According to r2SCAN+rVV10, Ba₁₂RhPt₅(001) surface (No. 12) (terminated by 3 Ba over 3 Pt) has a work function Φ of 2.58 eV.
At the r²SCAN level, the (001) surface of Gd2Ni2In (Cmmm) (ending in half a plane of Gd over Ni2In) shows a work function Φ of 3.06 eV.
At the r²SCAN level, ThPtIn(0001) surface (No. 189) (terminated by Pt₂In₃ over Th₃Pt) shows a work function Φ of 4.40 eV.
At the r²SCAN level, Y₂AgSe(010) surface (No. 63) (terminated by Se over Y) shows a work function Φ of 3.00 eV.
According to r²SCAN, La₂RhGa(001) surface (No. 11) (terminated by La over Ga) has a work function Φ of 2.43 eV.
According to r²SCAN, the (100) surface of Nb6MoMn (I4/mmm) (ending in Nb6MoMn over Nb6MoMn) has a work function Φ of 4.45 eV.
According to r²SCAN, cubic Laves phase SrIr₂(100) surface (terminated by Sr over 2 Ir) has a work function Φ of 2.44 eV.
At the r²SCAN level, the (110) surface of Zr8Co2IrCu (C222) (ending in Zr over Zr2CoIr) shows a work function Φ of 3.78 eV.
At the r²SCAN level, UCo₄B(0001) surface (No. 191) (terminated by 3 Co over UB₂) shows a work function Φ of 4.55 eV.
According to r2SCAN+rVV10, La₆Ir₂Te₃Se(001) surface (No. 12) (terminated by a half-occupied layer of Se over La) has a work function Φ of 3.58 eV.
According to r²SCAN, the (11-20) surface of Li(O2)4 (R-3m) (ending in 4 O over LiO4) has a work function Φ of 4.94 eV.
At the r²SCAN level, the (110) surface of Mn5Co (Cmmm) (ending in Mn over Co) shows a work function Φ of 3.89 eV.
According to r²SCAN, the (001) surface of Fe5Al4Si (P4/mmm) (ending in Al over Fe, Al, Fe, Al and Fe) has a work function Φ of 4.38 eV.
According to r²SCAN, Ruddlesden–Popper Sr₃Ru₂O₇(001) surface (No. 68) (terminated by 2 O over Sr₃Ru₂O₃) has a work function Φ of 3.89 eV.
At the r²SCAN level, Bi₂Cu₂O₂TeS(100) surface (No. 99) (terminated by BiCuOTe over BiCuOS) shows a work function Φ of 3.99 eV.
At the r²SCAN level, Sr₄Pd₅P₅(001) surface (No. 63) (terminated by Sr₃Pd (out of Sr₄Pd) over Pd₄P₅) shows a work function Φ of 2.75 eV.